Computed values

ScSbTe3 in Pnma
functional: AMSET (on r2SCAN's bands)
mobility of electrons in the photodiode: 18.9 cm²/(V s)
mobility of holes in the photodiode: 26.5 cm²/(V s)

liberite (lithium beryllium silicate)
functional: AMSET (on r2SCAN's bands)
mobility of electrons in the photodiode: 137.2 cm²/(V s)
mobility of holes in the photodiode: 7.6 cm²/(V s)

chalcopyrite CuBSe2
functional: AMSET (on r2SCAN's bands)
mobility of electrons in the photodiode: 478.3 cm²/(V s)
mobility of holes in the photodiode: 378.9 cm²/(V s)

β-lead tellurite
functional: AMSET (on r2SCAN's bands)
mobility of electrons in the photodiode: 4.4 cm²/(V s)
mobility of holes in the photodiode: 1.7 cm²/(V s)

YInSe3 in Pnma, wavelength: 670, thickness: 2000, diameter: 20, bias: 3, gap: HSE06, bands: semilocal
functional: AMSET (on r2SCAN's bands)
mobility of electrons in the photodiode: 51.8 cm²/(V s)
mobility of holes in the photodiode: 7.6 cm²/(V s)

Tl2CeCu2Se4 in C2/m, wavelength: 850, thickness: 1500, diameter: 30, bias: 3, gap: HSE06, bands: hse06
functional: AMSET (on HSE06's bands)
mobility of electrons in the photodiode: 0.3 cm²/(V s)
mobility of holes in the photodiode: 4.7 cm²/(V s)

Cu2InGaTe4 in I-4
functional: AMSET (on r2SCAN's bands)
mobility of electrons in the photodiode: 3679.9 cm²/(V s)
mobility of holes in the photodiode: 183.2 cm²/(V s)

Rb2S3 (rubidium trisulfide) in Cmc21
functional: AMSET (on r2SCAN's bands)
mobility of electrons in the photodiode: 10.8 cm²/(V s)
mobility of holes in the photodiode: 0.6 cm²/(V s)

Ag3HgI3 in C2/m
functional: AMSET (on r2SCAN's bands)
mobility of electrons in the photodiode: 36.0 cm²/(V s)
mobility of holes in the photodiode: 7.9 cm²/(V s)

AgAlS2 (silver aluminum sulfide) in P3m1
functional: AMSET (on r2SCAN's bands)
mobility of electrons in the photodiode: 57.1 cm²/(V s)
mobility of holes in the photodiode: 7.4 cm²/(V s)

Cd4Te3Se in Pmm2
functional: AMSET (on r2SCAN's bands)
mobility of electrons in the photodiode: 630.0 cm²/(V s)
mobility of holes in the photodiode: 47.0 cm²/(V s)

Sr5NbN5 in Pbcm
functional: AMSET (on r2SCAN's bands)
mobility of electrons in the photodiode: 55.9 cm²/(V s)
mobility of holes in the photodiode: 1.6 cm²/(V s)

Ac3AlS6 in Cmc21
functional: AMSET (on r2SCAN's bands)
mobility of electrons in the photodiode: 9.2 cm²/(V s)
mobility of holes in the photodiode: 6.2 cm²/(V s)

double perovskite Ba2InSbO6
functional: AMSET (on r2SCAN's bands)
mobility of electrons in the photodiode: 141.2 cm²/(V s)
mobility of holes in the photodiode: 4.8 cm²/(V s)

Na4PbO4 (sodium orthoplumbate) in Cmcm, wavelength: 213, thickness: 1200, diameter: 40, bias: 3, gap: HSE06, bands: semilocal
functional: AMSET (on r2SCAN's bands)
mobility of electrons in the photodiode: 53.2 cm²/(V s)
mobility of holes in the photodiode: 0.9 cm²/(V s)

SrGe(BO3)2 in R-3
functional: AMSET (on r2SCAN's bands)
mobility of electrons in the photodiode: 7.5 cm²/(V s)
mobility of holes in the photodiode: 1.2 cm²/(V s)